| Compound | Space group | Method | Result |
|---|---|---|---|
| Tb2MgS4 | Fd-3m | r²SCAN | shear elastic modulus 27 GPa; E-modulus 70 GPa |
| IrNi6Sb | Fm-3m | r²SCAN | theoretical electronic band gap 0.00 eV |